DFT results

[LDA] tetragonal Zn4Te2SeS [P-42m] (remark: doubtful: it includes the strain energy of another functional's geometry): energy of mixing from Zn4Te3Se and Zn4SeS3 in the P-43m structure = 31.69 meV/atom